Computed values

Crystal & Symmetry & Functional & Calculated energy band gap [eV] \\
\hline
Hg2IBr3 & C2 & HSE06 & 2.37 \\
Y$_3$HgInBr$_{12}$ & C2, no. 5 & HSE06 & 1.63 \\